r2SCAN run on 2H-WS2, Mo–H complex (Mo_W–H_i), 2H phase, at the experimental lattice parameters, q = -1 finished: Bader effective charge of an individual S atom at a distance of 0.6 Å from the defect center = -0.48 e, ⟨q_Bader⟩ over 2 W atoms at 2.3 Å from the defect centre = 1.32 e, Bader effective charge of an individual S atom at a distance of 2.8 Å from the defect center = -0.70 e, ⟨q_Bader⟩ over 2 S atoms at 2.9 Å from the defect centre = -0.69 e, ⟨q_Bader⟩ over 2 S atoms at 3.4 Å from the defect centre = -0.69 e, ⟨q_Bader⟩ over 2 S atoms at 3.9 Å from the defect centre = -0.69 e
DD-PBE0 on HSE06 geometries run on β-Si3N4 (space group No. 176), C–Ge complex (CSi–GeSi), charge -1, spin 1/2, about C1 symmetry, nucleus: Si with 4 N at 1.73 to 1.75 Å, 2.71 Å from the atom with the most spin (remark: the isotropic part lacks core polarization) finished: isotropic part of the ²⁹Si hyperfine tensor = -21.6 MHz, b(²⁹Si) (A∥ = a + 2b) = -2.23 MHz
optB86b-vdW on r²SCAN geometries run on HfB2 (space group No. 191), Fe-on-B substitution (FeB), rich limits from the elemental reference phases or the onset of spontaneous vacancy formation, neglecting secondary compound phases (remark: not checked against measurements; may not be converged with the cell's size) finished: defect formation energy of dissolved Fe, Hf-rich chemical potentials, bulk Fe reference = 2.37 eV, defect formation energy of dissolved Fe, B-rich chemical potentials, bulk Fe reference = 3.93 eV
RPBE run on Al-segregated Ru(0001)/3C-SiC(111) coincidence interface, Si-terminated, areal solute density 1/0.76 nm⁻², commensurate 4:3 surface cells, θ = 30°, ε(SiC) = 1.4%, 1.4% (remark: not checked against measurements; an idealized interface, with no sites tried inside the SiC) finished: solute segregation energy to the lowest-energy site from a substitutional site in bulk Ru (negative if bound) = -0.57 eV
PBEsol run on tetragonal (P42/nmc) Hf0.5Zr0.5O2 with Ba on 3.12% of the cation sites and Ta on 6.25% of the cation sites, stress-free, one quasi-random Zr15Hf14Ta2BaO64 cell (remark: not checked against measurements; the tetragonal cell is distorted, and is tetragonal only on average) finished: mean optical dielectric constant = 5.34
PBEsol on HSE06 geometries run on baddeleyite-type HfO2, In–Cu complex (In_Hf–Cu_i), charge -1, spin 1/2, about C1 symmetry, nucleus: Cu with 3 O at 1.96 to 2.27 Å, 1 In at 2.58 Å and 3 Hf at 2.58 to 2.76 Å, part of the defect and with the most spin (remark: not checked against measurements; this charge is never the stable one) finished: ⁶³Cu quadrupole coupling constant C_Q = -34.9 MHz
r²SCAN on HSE06 geometries run on AlN, Ga–Ti complex (GaAl–TiAl), charge 0, spin 1/2, about C1 symmetry, nucleus: Al with 4 N at 1.88 to 1.90 Å, 3.0 Å from the atom with the most spin (remark: the sign means little, as η is near 1) finished: ²⁷Al quadrupolar coupling constant = -2.03 MHz
BEEF-vdW on rescaled rev-vdW-DF2 geometries run on H absorbed interstitially just under the Si-terminated PtSi(011) surface, axes b < a < c, weakest-bound atom of a 10.1 H atoms/nm² adlayer (8 per cell), rest left on the surface, most stable site 2.37–4.73 Å below the surface (remark: the same calculation in rev-vdW-DF2 missed its lab check on pure metals; reference state: metastable, as a structure with two adatoms bonded lies lower) finished: energy difference ΔE with respect to H at the surface adsorption site = 1.25 eV
r2SCAN run on non-crystalline In–Ga–Zn oxide with [In]:[Ga]:[Zn] = 1:4:1, Ga atom (bonded to 4 O at 1.82 to 1.88 Å) (the lower in coupling of 2 such), undefected host, quenched structure no. 5 (remark: such values missed their lab check; a learned potential made the glass) finished: ⁷¹Ga quadrupolar coupling constant C_Q = -8.6 MHz, electric field gradient asymmetry parameter = 0.51
r2SCAN run on 4H-SiC, B–Sc complex (BSi–ScSi), 4H polytype, charge -1, Cs symmetry, local vibrational mode: the 4th highest of 4, mostly of atoms other than the defect's B, in a phonon gap (remark: its lab check passed, but had no case like this) finished: ν_harm = 679 cm⁻¹, harmonic wavenumber ν̃ after ¹¹B → ¹⁰B isotope substitution of the defect boron atom = 682 cm⁻¹
HSE06-D3(BJ)//r²SCAN+rVV10 run on 2×1-reconstructed Si(001) with all other surface sites terminated by H, reaction CH3* + H* → CH4(g) (recombinative desorption) at facing atoms of two dimer rows (Si-CH3 and Ge-H), cell area 2.36 nm² (remark: r2SCAN+rVV10 missed its lab check on barriers) finished: barrier height ΔE‡ = 2.80 eV, reverse barrier from the adsorbed products = 1.10 eV
RPBE on r²SCAN geometries run on TaN (space group No. 187), Cd at an interstitial site (Cd_i) (remark: not checked against measurements; a structure wasn't relaxed in its final electronic state; a lower, disordered structure isn't counted; it pushes an atom of Ta off its site) finished: dissolution energy of Cd, referenced to bulk Cd = 14.77 eV